Relaxed structures from a DFT study of an O vacancy near the interface of amorphous Al2O3 on amorphous SiO2

They can include metastable forms and reference structures, such as a clean host or a free molecule. Learned potentials proposed many of the starting structures, and made any amorphous part.

A reaction's end (Al52FHO147Si35), relaxed in r2SCAN:
236
Lattice="11 0 0 0 11 0 0 0 24.3453" pbc="T T T"
Al 2.391 8.404 0.048
Al 5.351 0.985 0.131
Al 2.497 2.892 0.149
O 2.875 6.317 0.204
Si 7.116 7.396 0.239
O 1.046 1.925 0.369
Si 8.887 5.127 0.401
O 4.203 8.664 0.384
O 4.074 2.147 0.514
Al 5.989 4.798 0.58
O 2.422 10.278 0.61
Al 0.917 0.19 0.781
Al 10.509 2.779 0.841
O 7.639 4.33 1.14
O 9.434 1.509 1.184
O 6.056 6.527 1.173
Al 9.843 7.748 1.223
O 8.079 8.29 1.241
O 9.548 6.014 1.628
Al 3.869 9.972 1.637
O 5.15 0.182 1.744
O 1.851 7.978 1.69
O 2.629 3.683 1.774
Al 2.376 6.298 1.934
O 5.428 4.095 2.078
Al 4.165 2.935 2.187
O 10.913 3.526 2.389
O 0.635 10.837 2.519
Al 8.509 1.25 2.578
O 10.508 8.51 2.601
Al 7.402 9.079 2.827
O 7.497 10.821 2.792
Al 5.422 6.766 2.91
O 5.782 8.461 2.935
Al 1.258 9.16 2.885
Al 7.126 4.099 2.997
Al 10.31 5.13 2.986
O 1.179 5.52 2.951
O 7.084 2.259 3.101
Al 1.506 3.669 3.203
O 3.677 6.425 3.184
O 3.073 9.838 3.195
Al 5.926 0.851 3.269
O 4.416 1.979 3.639
O 8.754 4.368 3.686
Al 0.325 0.851 3.927
O 1.653 1.98 3.9
O 6.363 5.608 3.92
O 9.608 1.344 3.971
O 8.372 8.369 4.087
O 10.159 6.252 4.322
Al 10.186 7.979 4.333
O 2.755 4.056 4.441
O 0.973 8.523 4.522
Al 3.864 10.259 4.702
O 5.546 10.815 4.684
Al 3.019 5.744 4.785
Al 3.157 2.325 4.995
Al 9.128 5.179 5.347
Al 9.415 2.37 5.405
O 10.874 3.329 5.399
O 0.249 10.876 5.458
O 2.994 0.516 5.606
O 3.553 8.78 5.637
O 4.405 5.695 5.813
Al 6.219 5.931 5.754
Al 7.88 8.206 5.804
O 7.997 6.379 6.004
Al 1.862 8.306 5.985
O 8.374 3.637 6.057
O 1.988 6.568 6.142
O 7.972 10.033 6.109
Al 6.5 0.02 6.228
O 6.098 7.72 6.166
O 9.832 8.336 6.182
Al 9.693 10.419 6.44
Al 1.594 0.135 6.592
O 6.553 1.661 6.605
O 9.501 1.23 6.734
O 3.539 2.946 6.688
O 10.29 5.476 6.734
Al 4.723 8.503 6.914
Al 10.996 3.931 7.017
O 6.103 4.589 7.02
Al 7.112 3.16 7.152
Al 4.342 4.546 7.264
O 5.591 9.985 7.26
O 1.68 9.501 7.36
Al 9.81 6.911 7.619
O 1.27 1.449 7.697
O 1.566 4.229 7.676
Al 1.85 5.94 7.881
Al 2.526 2.796 8.243
O 10.12 10.475 8.183
Al 10.51 1.311 8.328
O 3.571 5.893 8.329
O 10.14 3.111 8.366
O 0.457 6.974 8.46
O 8.742 8.122 8.512
O 3.991 8.753 8.544
O 8.707 5.701 8.76
O 7.37 3.293 8.953
O 4.261 3.63 8.975
Al 2.422 9.387 9.022
Al 5.699 9.625 9.006
Al 8.92 9.716 9.22
Al 8.991 4.049 9.335
O 7.314 10.416 9.307
Al 7.73 7.003 9.419
O 6.217 7.943 9.648
O 5.044 0.141 9.71
Al 5.844 3.67 9.825
O 1.931 2.721 9.93
O 2.42 10.862 9.972
Al 3.74 5.349 10.122
O 1.768 5.462 10.123
O 10.83 1.035 10.171
Al 0.679 6.885 10.238
O 1.899 8.211 10.314
O 5.638 5.313 10.389
Al 6.664 0.672 10.501
Al 1.574 1.239 10.817
O 9.499 9.877 10.834
O 8.291 1.249 10.913
O 9.802 4.166 10.878
O 5.911 2.429 11.1
O 4.012 6.869 11.147
Al 4.026 10.843 11.112
Si 9.641 0.424 11.197
Al 1.519 3.962 11.243
O 7.784 6.771 11.156
O 10.325 7.271 11.183
Al 5.87 6.996 11.256
Si 2.937 7.991 11.628
O 3.323 4.16 11.663
O 3.705 9.329 11.872
O 5.818 10.94 11.933
O 3.07 0.982 12.072
O 0.939 2.379 12.187
O 7.601 4.007 12.203
Si 9.066 7.096 12.156
Si 9.185 4.306 12.373
O 0.906 4.982 12.548
Si 6.44 2.996 12.586
O 10.181 0.628 12.708
O 1.996 7.401 12.782
O 6.043 7.788 12.831
O 9.27 5.764 13.045
O 8.613 8.27 13.165
Si 10.779 2.018 13.304
O 5.317 3.91 13.312
Si 3.709 4.043 13.26
O 9.729 3.21 13.397
Si 6.107 0.281 13.491
O 6.861 1.731 13.502
Si 1.637 5.99 13.542
Si 3.245 1.119 13.705
Si 7.12 8.461 13.823
O 3.126 2.707 13.995
O 3.066 5.321 14.023
O 6.941 10.073 14.11
O 4.661 0.512 14.165
O 2.144 0.234 14.475
O 0.657 6.369 14.742
O 0.148 1.752 14.846
O 7.094 7.846 15.321
Si 1.046 0.644 15.593
O 0.237 10.371 16.121
Si 10.971 6.494 16.177
O 9.788 5.411 16.43
O 10.347 7.973 16.381
O 1.77 1.333 16.841
Si 6.957 7.986 16.931
F 5.102 0.681 17.17
Si 10.662 9.32 17.207
O 1.147 6.286 17.255
O 5.441 7.525 17.321
O 8.148 1.132 17.562
H 4.549 1.281 17.638
O 7.774 6.709 17.561
O 1.846 3.781 17.687
Si 8.825 5.5 17.746
O 9.362 9.901 17.94
Si 7.851 10.472 17.897
O 8.188 3.983 17.963
O 3.185 8.436 17.966
Si 1.888 2.249 18.137
Si 1.915 5.295 18.246
O 3.456 5.806 18.25
Si 4.234 7.246 18.322
O 0.664 9 18.425
Si 8.013 2.454 18.556
O 3.351 1.917 18.795
O 9.768 6.068 18.951
Si 2.132 9.017 19.038
O 6.544 2.204 19.247
O 0.793 1.822 19.265
O 2.492 10.528 19.417
O 7.16 10.6 19.382
O 1.144 5.264 19.684
O 9.08 2.366 19.807
O 4.697 7.34 19.889
Si 3.317 0.779 19.976
Si 6.338 0.816 20.088
Si 10.681 5.733 20.246
O 4.807 0.355 20.251
O 2.269 8.076 20.353
Si 0.833 1.453 20.866
O 9.729 4.675 20.999
Si 3.61 7.521 21.085
O 2.436 1.372 21.222
Si 9.536 3.116 21.184
O 0.122 0.092 21.342
O 10.96 6.813 21.383
O 6.735 1.071 21.602
O 0.005 2.587 21.651
O 3.352 6.169 21.917
O 4.22 8.625 22.096
O 9.95 8.996 22.11
O 8.434 2.884 22.341
Si 0.003 7.856 22.602
Si 10.203 10.515 22.568
O 8.837 0.329 22.781
Si 7.73 1.49 22.779
O 1.52 8.314 22.928
O 2.474 4.047 23.252
Si 3.415 5.344 23.305
Si 5.035 9.127 23.363
O 5.101 10.698 23.386
O 6.453 8.341 23.491
O 4.947 4.886 23.597
O 7.985 6.204 23.871
O 10.455 7.347 24.035
O 10.894 10.433 24.01
O 6.862 1.72 24.119
O 9.977 4.128 24.2

A reaction's end (Al52FHO147Si35), relaxed in r2SCAN:
236
Lattice="11 0 0 0 11 0 0 0 24.3453" pbc="T T T"
Al 2.398 8.458 0.048
Al 5.325 1.026 0.083
Al 2.471 2.936 0.135
O 2.868 6.378 0.199
Si 7.135 7.46 0.233
O 4.2 8.747 0.293
O 1.016 1.97 0.357
Si 8.907 5.209 0.421
O 4.042 2.174 0.487
Al 5.992 4.842 0.562
O 2.403 10.34 0.61
Al 0.89 0.234 0.784
Al 10.491 2.836 0.848
O 7.65 4.388 1.118
O 9.396 1.582 1.179
O 6.077 6.573 1.157
Al 9.864 7.811 1.231
O 8.101 8.357 1.232
Al 3.863 10.019 1.608
O 5.152 0.219 1.701
O 9.526 6.095 1.667
O 1.891 8.044 1.703
O 2.624 3.718 1.762
Al 2.377 6.352 1.929
O 5.429 4.125 2.05
Al 4.162 2.963 2.157
O 10.907 3.559 2.411
O 0.629 10.891 2.528
Al 8.497 1.293 2.583
O 10.526 8.56 2.613
Al 7.409 9.119 2.818
O 7.488 10.861 2.789
O 1.179 5.564 2.932
Al 5.43 6.803 2.896
O 5.788 8.499 2.912
Al 1.268 9.219 2.89
Al 7.124 4.135 2.982
Al 10.312 5.174 2.986
O 7.072 2.299 3.097
Al 5.917 0.884 3.246
Al 1.511 3.709 3.189
O 3.686 6.459 3.176
O 3.084 9.893 3.178
O 4.406 2.008 3.614
O 8.748 4.412 3.679
Al 0.316 0.902 3.937
O 1.653 2.021 3.894
O 6.355 5.636 3.912
O 9.59 1.369 3.977
O 8.375 8.391 4.073
O 10.172 6.279 4.336
Al 10.196 8.008 4.331
O 2.756 4.095 4.429
O 0.982 8.564 4.521
Al 3.862 10.296 4.691
O 5.543 10.851 4.671
Al 3.029 5.777 4.775
Al 3.149 2.356 4.979
Al 9.123 5.196 5.341
Al 9.398 2.37 5.428
O 10.868 3.302 5.423
O 0.239 10.91 5.461
O 2.986 0.545 5.599
O 3.554 8.809 5.617
Al 6.214 5.95 5.748
O 4.4 5.728 5.822
Al 7.878 8.224 5.786
O 7.997 6.398 6.007
Al 1.869 8.334 5.977
O 8.364 3.653 6.056
O 1.986 6.594 6.128
O 6.097 7.742 6.137
O 7.965 10.045 6.102
Al 6.495 0.038 6.22
O 9.83 8.357 6.177
Al 9.687 10.425 6.444
Al 1.59 0.156 6.589
O 6.545 1.676 6.609
O 3.521 2.972 6.673
O 10.291 5.477 6.726
O 9.476 1.23 6.753
Al 4.721 8.519 6.89
Al 10.978 3.926 7.029
O 6.094 4.606 7.015
Al 7.101 3.176 7.155
Al 4.332 4.556 7.262
O 5.588 9.998 7.254
O 1.676 9.517 7.352
Al 9.805 6.912 7.606
O 1.262 1.458 7.705
O 1.545 4.237 7.682
Al 1.828 5.949 7.846
Al 2.517 2.808 8.243
O 10.119 10.473 8.188
Al 10.501 1.31 8.337
O 3.533 5.87 8.338
O 10.123 3.108 8.377
O 0.447 6.972 8.459
O 8.755 8.117 8.517
O 3.979 8.745 8.521
O 8.707 5.692 8.748
O 7.349 3.297 8.959
O 4.244 3.603 8.965
Al 2.41 9.378 9.016
Al 5.698 9.604 8.993
Al 8.931 9.707 9.231
Al 8.972 4.045 9.341
O 7.314 10.379 9.322
Al 7.737 6.995 9.405
O 6.204 7.902 9.598
O 5.045 0.106 9.717
Al 5.815 3.631 9.839
O 1.918 2.732 9.93
O 2.416 10.856 9.963
Al 3.693 5.325 10.126
O 10.825 1.028 10.177
O 1.727 5.454 10.171
Al 0.648 6.881 10.243
O 1.863 8.213 10.316
O 5.592 5.274 10.394
Al 6.66 0.628 10.518
Al 1.576 1.242 10.803
O 9.511 9.86 10.846
O 8.286 1.218 10.923
O 9.777 4.158 10.887
O 5.901 2.376 11.104
O 7.756 6.737 11.138
O 3.969 6.867 11.1
Al 4.012 10.816 11.106
Si 9.646 0.41 11.21
Al 5.824 6.952 11.19
O 10.293 7.251 11.204
Al 1.498 3.959 11.271
Si 2.904 7.977 11.627
O 3.313 4.149 11.673
O 3.655 9.322 11.888
O 5.813 10.877 11.943
O 3.094 0.999 12.044
O 0.932 2.369 12.176
O 7.576 3.955 12.213
Si 9.02 7.06 12.161
Si 9.154 4.277 12.378
Si 6.434 2.922 12.599
O 0.902 4.945 12.62
O 10.187 0.618 12.72
O 5.947 7.744 12.748
O 1.98 7.37 12.789
O 9.235 5.732 13.053
O 8.512 8.199 13.191
Si 10.782 2.017 13.301
O 5.309 3.829 13.328
Si 3.706 4.02 13.268
O 9.706 3.183 13.395
Si 6.081 0.204 13.508
O 6.867 1.645 13.504
Si 1.649 5.969 13.583
Si 3.236 1.115 13.679
Si 6.994 8.344 13.801
O 3.093 2.694 13.995
O 3.097 5.313 14.032
O 4.643 0.507 14.176
O 6.816 9.941 14.161
O 2.12 0.209 14.396
O 0.19 1.8 14.836
O 0.72 6.354 14.83
O 6.843 7.558 15.218
Si 1.05 0.634 15.534
O 0.176 10.382 15.985
Si 0.022 6.52 16.256
O 10.413 7.999 16.448
O 9.799 5.503 16.558
H 7.305 10.854 16.656
O 1.81 1.22 16.809
Si 6.545 7.443 16.786
O 5.251 6.551 17.164
Si 10.693 9.405 17.178
O 1.124 6.231 17.392
F 6.254 8.88 17.377
O 7.782 6.839 17.589
O 8.661 1.638 17.704
O 1.437 3.621 17.716
Si 8.142 0.082 17.826
O 3.212 8.046 17.822
Si 8.867 5.701 17.876
O 9.37 10.022 17.857
Si 1.743 2.104 18.137
O 8.176 4.275 18.143
Si 1.701 5.081 18.35
Si 4.123 6.771 18.291
O 0.818 9.177 18.318
O 3.275 5.401 18.459
Si 8.161 2.79 18.732
Si 2.32 8.943 18.841
O 3.185 1.999 18.868
O 2.993 10.385 19.038
O 0.667 1.475 19.201
O 6.63 2.445 19.18
O 9.707 6.227 19.165
O 7.319 10.957 19.247
Si 3.383 0.717 19.846
O 0.964 5.096 19.789
O 4.691 7.109 19.792
Si 6.432 1.072 20.038
O 9.132 2.649 20.017
O 4.913 0.609 20.236
O 2.368 8.142 20.26
Si 10.632 5.773 20.419
Si 0.785 1.313 20.828
Si 3.674 7.516 21.004
O 2.353 0.938 21.112
O 9.743 4.785 21.343
Si 9.752 3.19 21.402
O 0.119 6.883 21.439
O 10.789 0.22 21.454
O 6.886 1.381 21.531
O 0.298 2.694 21.525
O 3.322 6.244 21.925
O 4.377 8.633 21.945
O 9.921 8.955 22.191
O 8.866 2.637 22.631
Si 0.08 7.916 22.655
Si 10.017 10.479 22.682
Si 7.771 1.464 22.858
O 1.574 8.472 22.905
O 8.535 0.048 22.959
O 2.477 4.101 23.25
Si 3.41 5.403 23.298
Si 5.066 9.18 23.275
O 5.138 10.756 23.294
O 6.478 8.4 23.485
O 4.948 4.956 23.582
O 8.042 6.293 23.87
O 6.811 1.821 24.105
O 10.61 7.378 24.108
O 10.796 10.464 24.084
O 10.046 4.249 24.257

A reaction's end (Al52FHO147Si35), relaxed in r2SCAN:
236
Lattice="11 0 0 0 11 0 0 0 24.3453" pbc="T T T"
Al 2.383 8.397 0.042
Al 5.341 0.99 0.123
Al 2.487 2.896 0.142
O 2.865 6.324 0.199
Si 7.112 7.398 0.239
O 1.04 1.93 0.373
Si 8.881 5.127 0.4
O 4.195 8.669 0.383
O 4.063 2.149 0.511
Al 5.982 4.799 0.575
O 2.404 10.277 0.605
Al 0.901 0.192 0.768
Al 10.501 2.779 0.838
O 7.632 4.33 1.139
O 9.428 1.509 1.186
O 6.052 6.528 1.172
Al 9.84 7.74 1.222
O 8.078 8.288 1.243
O 9.536 6.011 1.634
Al 3.853 9.983 1.625
O 5.142 0.186 1.739
O 1.849 7.979 1.69
O 2.624 3.691 1.77
Al 2.371 6.297 1.93
O 5.423 4.097 2.075
Al 4.158 2.936 2.181
O 10.906 3.527 2.389
O 0.624 10.838 2.512
Al 8.503 1.25 2.579
O 10.505 8.507 2.599
Al 7.402 9.078 2.826
O 7.49 10.821 2.792
Al 5.419 6.765 2.908
O 5.786 8.456 2.946
Al 1.252 9.163 2.878
Al 7.121 4.099 2.993
Al 10.305 5.129 2.987
O 1.175 5.522 2.952
O 7.078 2.259 3.1
Al 1.502 3.67 3.198
O 3.674 6.424 3.181
O 3.068 9.845 3.189
Al 5.92 0.852 3.263
O 4.409 1.982 3.636
O 8.748 4.366 3.691
Al 0.32 0.852 3.921
O 1.648 1.981 3.897
O 6.359 5.606 3.922
O 9.601 1.343 3.974
O 8.373 8.374 4.09
O 10.154 6.252 4.323
Al 10.184 7.98 4.331
O 2.748 4.057 4.441
O 0.969 8.53 4.519
Al 3.859 10.265 4.695
O 5.542 10.821 4.685
Al 3.017 5.745 4.778
Al 3.151 2.327 4.991
Al 9.123 5.182 5.347
Al 9.413 2.371 5.406
O 10.874 3.324 5.404
O 0.246 10.88 5.458
O 2.991 0.521 5.605
O 3.55 8.788 5.636
O 4.401 5.694 5.812
Al 6.214 5.933 5.753
Al 7.877 8.208 5.803
O 7.993 6.381 6.007
Al 1.86 8.314 5.98
O 8.376 3.639 6.064
O 1.986 6.574 6.135
O 7.969 10.034 6.112
Al 6.497 0.025 6.227
O 6.094 7.722 6.169
O 9.831 8.337 6.186
Al 9.69 10.42 6.44
Al 1.591 0.139 6.589
O 6.55 1.663 6.614
O 9.498 1.231 6.736
O 3.533 2.949 6.69
O 10.288 5.478 6.734
Al 4.721 8.512 6.912
Al 10.991 3.932 7.019
O 6.101 4.591 7.024
Al 7.112 3.163 7.156
Al 4.339 4.547 7.263
O 5.592 9.99 7.265
O 1.679 9.505 7.361
Al 9.81 6.915 7.619
O 1.27 1.447 7.705
O 1.56 4.232 7.683
Al 1.848 5.945 7.865
Al 2.522 2.798 8.245
O 10.118 10.476 8.186
Al 10.507 1.311 8.329
O 3.563 5.894 8.329
O 10.14 3.11 8.369
O 0.46 6.972 8.461
O 8.743 8.122 8.518
O 3.991 8.757 8.545
O 8.709 5.702 8.765
O 7.373 3.294 8.958
O 4.259 3.632 8.978
Al 2.42 9.388 9.023
Al 5.701 9.623 9.008
Al 8.919 9.716 9.223
Al 8.994 4.051 9.339
O 7.313 10.418 9.318
Al 7.732 7.003 9.424
O 5.042 0.131 9.725
O 6.219 7.944 9.653
Al 5.844 3.672 9.824
O 1.934 2.717 9.937
O 2.417 10.858 9.992
Al 3.737 5.35 10.122
O 1.77 5.46 10.142
O 10.822 1.038 10.177
Al 0.683 6.881 10.238
O 1.901 8.21 10.314
O 5.638 5.314 10.391
Al 6.658 0.672 10.509
Al 1.567 1.239 10.82
O 9.502 9.873 10.836
O 8.282 1.237 10.944
O 9.817 4.161 10.88
O 5.912 2.432 11.102
O 4.014 6.869 11.149
Al 4.017 10.832 11.12
Si 9.64 0.418 11.207
O 7.785 6.769 11.161
O 10.327 7.266 11.184
Al 1.524 3.959 11.252
Al 5.872 6.997 11.26
Si 2.934 7.985 11.631
O 3.329 4.156 11.671
O 3.7 9.323 11.889
O 5.799 10.952 11.953
O 3.095 0.975 12.101
O 0.953 2.365 12.198
O 7.616 4.003 12.196
Si 9.07 7.091 12.159
Si 9.201 4.3 12.375
Si 6.446 3.008 12.582
O 0.907 4.961 12.568
O 10.191 0.618 12.715
O 1.988 7.388 12.775
O 6.047 7.797 12.832
O 9.277 5.758 13.047
O 8.618 8.265 13.169
Si 10.789 2.007 13.313
O 5.331 3.93 13.308
Si 3.72 4.052 13.266
O 9.735 3.197 13.397
Si 6.125 0.286 13.497
O 6.852 1.744 13.512
Si 1.633 5.984 13.55
Si 3.256 1.122 13.727
Si 7.128 8.455 13.831
O 3.161 2.708 14.011
O 3.069 5.324 14.028
O 6.952 10.077 14.114
O 4.684 0.506 14.241
O 2.175 0.234 14.514
O 0.655 6.377 14.744
O 0.168 1.746 14.85
O 7.092 7.848 15.325
Si 1.059 0.649 15.625
H 4.862 0.196 16.017
O 0.245 10.373 16.134
Si 10.965 6.501 16.18
O 9.788 5.41 16.422
O 10.334 7.98 16.375
F 5.113 0.058 16.911
O 1.787 1.342 16.86
Si 6.964 7.981 16.942
Si 10.659 9.318 17.215
O 1.141 6.303 17.256
O 5.445 7.52 17.321
O 8.128 1.112 17.543
O 7.774 6.693 17.558
O 1.785 3.791 17.671
Si 8.824 5.481 17.74
O 8.185 3.964 17.938
Si 7.843 10.45 17.896
O 3.176 8.415 17.95
O 9.364 9.905 17.951
Si 1.88 2.268 18.16
Si 1.908 5.297 18.236
O 3.455 5.791 18.227
Si 4.229 7.232 18.311
O 0.659 8.981 18.425
Si 7.998 2.438 18.539
O 3.308 2.009 18.874
O 9.764 6.039 18.95
Si 2.137 9.029 19.018
O 6.523 2.192 19.21
O 0.752 1.815 19.256
O 2.494 10.553 19.328
O 7.128 10.592 19.365
O 1.159 5.285 19.686
O 9.056 2.36 19.797
Si 3.299 0.796 19.948
O 4.685 7.326 19.88
Si 6.306 0.816 20.065
O 4.782 0.347 20.238
Si 10.687 5.725 20.245
O 2.276 8.117 20.355
Si 0.8 1.406 20.846
O 9.759 4.652 21.004
Si 3.604 7.528 21.077
O 2.392 1.292 21.228
Si 9.531 3.096 21.176
O 0.057 0.049 21.294
O 10.949 6.816 21.377
O 6.712 1.085 21.576
O 10.982 2.534 21.658
O 3.334 6.178 21.912
O 4.228 8.618 22.095
O 9.907 8.972 22.14
O 8.423 2.881 22.332
Si 10.989 7.848 22.605
Si 10.165 10.503 22.552
O 8.798 0.314 22.774
Si 7.706 1.491 22.758
O 1.503 8.319 22.927
O 2.465 4.053 23.249
Si 3.405 5.35 23.296
Si 5.032 9.129 23.361
O 5.092 10.7 23.384
O 6.452 8.348 23.497
O 4.937 4.896 23.595
O 7.979 6.206 23.871
O 10.462 7.323 24.043
O 10.88 10.453 23.986
O 6.844 1.732 24.102
O 9.97 4.128 24.199

A reaction's end (Al52FHO147Si35), relaxed in r2SCAN:
236
Lattice="11 0 0 0 11 0 0 0 24.3453" pbc="T T T"
Al 2.395 8.459 0.049
Al 5.324 1.025 0.092
Al 2.471 2.938 0.136
O 2.866 6.381 0.198
Si 7.13 7.462 0.234
O 4.196 8.751 0.296
O 1.015 1.973 0.356
Si 8.904 5.212 0.422
O 4.043 2.176 0.488
Al 5.989 4.845 0.564
O 2.397 10.341 0.608
Al 0.884 0.237 0.782
Al 10.49 2.839 0.848
O 7.647 4.39 1.116
O 9.396 1.582 1.177
O 6.073 6.575 1.159
Al 9.857 7.814 1.234
O 8.095 8.36 1.232
Al 3.855 10.021 1.611
O 5.146 0.217 1.706
O 9.523 6.098 1.666
O 1.887 8.045 1.703
O 2.623 3.72 1.761
Al 2.376 6.353 1.931
O 5.427 4.127 2.051
Al 4.16 2.965 2.16
O 10.904 3.558 2.411
O 0.623 10.891 2.525
Al 8.494 1.294 2.581
O 10.522 8.562 2.614
Al 7.404 9.12 2.822
O 7.485 10.861 2.788
O 1.176 5.563 2.929
Al 5.428 6.804 2.9
O 5.783 8.499 2.916
Al 1.263 9.219 2.892
Al 7.122 4.135 2.983
Al 10.31 5.175 2.984
O 7.07 2.299 3.096
Al 5.914 0.884 3.249
Al 1.508 3.708 3.189
O 3.683 6.458 3.177
O 3.078 9.893 3.18
O 4.405 2.009 3.614
O 8.746 4.412 3.676
Al 0.313 0.901 3.936
O 1.653 2.018 3.888
O 6.354 5.635 3.912
O 9.588 1.367 3.975
O 8.372 8.387 4.073
O 10.171 6.277 4.335
Al 10.194 8.007 4.332
O 2.753 4.093 4.427
O 0.981 8.559 4.521
Al 3.86 10.292 4.693
O 5.54 10.848 4.671
Al 3.028 5.775 4.777
Al 3.146 2.353 4.978
Al 9.123 5.192 5.34
Al 9.397 2.364 5.428
O 10.87 3.293 5.421
O 0.236 10.907 5.458
O 2.983 0.541 5.597
O 3.553 8.803 5.615
Al 6.214 5.946 5.75
O 4.401 5.723 5.821
Al 7.877 8.22 5.787
O 7.997 6.394 6.007
Al 1.867 8.329 5.978
O 8.363 3.649 6.051
O 1.986 6.59 6.128
O 6.096 7.737 6.135
O 7.963 10.041 6.101
Al 6.493 0.033 6.22
O 9.829 8.355 6.175
Al 9.685 10.42 6.444
Al 1.588 0.151 6.588
O 6.545 1.672 6.603
O 3.521 2.967 6.67
O 10.293 5.471 6.721
O 9.473 1.224 6.753
Al 4.719 8.513 6.89
Al 10.98 3.92 7.027
O 6.095 4.601 7.013
Al 7.101 3.171 7.152
Al 4.333 4.549 7.261
O 5.586 9.992 7.252
O 1.675 9.513 7.351
Al 9.805 6.904 7.606
O 1.26 1.453 7.703
O 1.546 4.23 7.679
Al 1.829 5.943 7.848
Al 2.518 2.802 8.242
O 10.118 10.468 8.187
Al 10.5 1.304 8.338
O 3.535 5.863 8.335
O 10.123 3.103 8.373
O 0.447 6.967 8.456
O 8.755 8.111 8.513
O 3.977 8.737 8.519
O 8.708 5.686 8.742
O 7.35 3.29 8.956
O 4.244 3.593 8.96
Al 2.409 9.374 9.016
Al 5.698 9.596 8.992
Al 8.931 9.699 9.231
Al 8.972 4.039 9.338
O 7.313 10.371 9.322
Al 7.737 6.988 9.4
O 6.203 7.894 9.592
O 5.043 0.099 9.712
Al 5.815 3.623 9.835
O 1.917 2.725 9.928
O 2.415 10.851 9.961
Al 3.693 5.318 10.125
O 10.824 1.023 10.176
O 1.727 5.448 10.164
Al 0.649 6.875 10.239
O 1.863 8.207 10.313
O 5.59 5.266 10.389
Al 6.658 0.622 10.517
Al 1.576 1.236 10.802
O 9.514 9.853 10.844
O 8.285 1.209 10.924
O 9.779 4.15 10.882
O 5.9 2.369 11.099
O 7.756 6.723 11.13
O 3.968 6.86 11.095
Al 4.015 10.811 11.106
Si 9.646 0.402 11.21
Al 5.825 6.941 11.185
O 10.291 7.242 11.197
Al 1.497 3.953 11.268
Si 2.905 7.97 11.624
O 3.312 4.142 11.67
O 3.655 9.316 11.883
O 5.803 10.879 11.939
O 3.088 0.989 12.045
O 0.932 2.366 12.173
O 7.574 3.947 12.204
Si 9.02 7.05 12.155
Si 9.152 4.269 12.373
Si 6.434 2.914 12.594
O 0.902 4.941 12.616
O 10.191 0.612 12.72
O 5.948 7.728 12.742
O 1.982 7.364 12.787
O 9.237 5.722 13.048
O 8.514 8.189 13.181
Si 10.781 2.013 13.297
O 5.309 3.821 13.323
Si 3.707 4.012 13.265
O 9.701 3.175 13.391
Si 6.082 0.195 13.507
O 6.866 1.637 13.499
Si 1.651 5.962 13.579
Si 3.237 1.106 13.68
Si 6.995 8.328 13.796
O 3.094 2.687 13.993
O 3.097 5.305 14.029
O 6.818 9.927 14.132
O 4.642 0.497 14.176
O 2.12 0.205 14.404
O 0.192 1.805 14.834
O 0.725 6.346 14.829
O 6.85 7.547 15.212
Si 1.05 0.642 15.537
O 0.164 10.399 15.997
Si 0.025 6.517 16.253
O 10.418 8.001 16.436
O 9.804 5.503 16.562
F 7.181 10.866 16.716
O 1.809 1.227 16.813
Si 6.548 7.504 16.797
O 5.256 6.576 17.169
Si 10.691 9.401 17.171
H 6.3 8.838 17.332
O 1.126 6.244 17.396
O 7.779 6.837 17.589
O 8.687 1.626 17.741
O 1.455 3.635 17.712
O 3.21 8.064 17.826
O 9.349 10.001 17.846
Si 8.175 0.092 17.918
Si 8.864 5.708 17.874
Si 1.754 2.118 18.137
O 8.19 4.27 18.147
Si 4.129 6.789 18.29
O 0.805 9.183 18.323
Si 1.706 5.095 18.352
O 3.276 5.422 18.472
Si 8.168 2.796 18.748
Si 2.309 8.948 18.846
O 3.196 2.004 18.868
O 2.977 10.393 19.048
O 0.674 1.502 19.206
O 6.636 2.433 19.175
O 9.705 6.23 19.166
O 7.354 10.956 19.322
Si 3.384 0.723 19.849
O 0.96 5.096 19.788
O 4.69 7.134 19.795
O 9.123 2.646 20.042
Si 6.431 1.086 20.068
O 4.918 0.596 20.229
O 2.357 8.145 20.263
Si 10.629 5.776 20.419
Si 0.79 1.329 20.83
Si 3.668 7.524 21.006
O 2.36 0.956 21.117
O 9.739 4.791 21.346
O 10.793 0.228 21.438
Si 9.752 3.197 21.421
O 0.117 6.883 21.441
O 0.298 2.703 21.541
O 6.853 1.433 21.56
O 3.322 6.249 21.924
O 4.365 8.644 21.95
O 9.925 8.963 22.176
O 8.866 2.645 22.65
Si 0.076 7.922 22.653
Si 10.016 10.488 22.666
O 8.528 0.054 22.924
Si 7.768 1.474 22.873
O 1.571 8.474 22.907
O 2.479 4.104 23.249
Si 3.41 5.407 23.297
Si 5.061 9.184 23.278
O 5.141 10.76 23.296
O 6.472 8.399 23.484
O 4.948 4.96 23.581
O 8.038 6.296 23.87
O 6.82 1.812 24.133
O 10.598 7.392 24.106
O 10.79 10.482 24.069
O 10.047 4.256 24.259
